With BEEF-vdW, we obtain for Al substituting for In (8-fold site) in IrIn3 (P42/mnm) (1 in 24) (remark: doubtful: it includes the strain energy of another functional's geometry) an energy of substitution of -0.36 eV. With HSE, we obtain for the (10-10) surface of TaFeB (P-62m) (20.5 Å film) a calculated band gap Eg of 0.00 eV. Calculations on a Se dopant on a Sn site in SnSb₂Te₄ (R3̄m, rhombohedral) (1-in-4 replacement) with B3LYP yield a calculated energy gap between occupied and unoccupied states of 0.000 eV. Calculations on a Ti dopant on a vanadium site (site 1 of 2) in CaZrV₂O₈ (I4̄m2, tetragonal) (1-in-6 replacement) with r²SCAN yield an energy of substitution of 1.25 eV.